| Crystal | Case | Functional | Remark | Atomic s spin population ρ_s in the PAW sphere [electrons] | Atomic p spin population (PAW sphere) [electrons] | d contribution to the atomic spin moment inside the PAW sphere [electrons] |
|---|---|---|---|---|---|---|
| low-density non-crystalline InGaZnO4 (mass density 5.24 g/cm³) | In atom (neighbours O at 2.11, 2.12, 2.12, 2.22 and 2.24 Å; nearest metal Ga at 3.35 Å; 4.34 Å from the defect) at an O vacancy (charge +1; the missing O was bonded to 1 In, 1 Ga and 2 Zn; nearest metals In at 1.9 Å, Zn at 2.3 Å, Zn at 2.4 Å, Ga at 2.7 Å and Zn at 3.6 Å) | LAK on r2SCAN geometries | a learned potential made the glass; this form is never the stable one in HSE06 | 0.002 | 0.000 | 0.000 |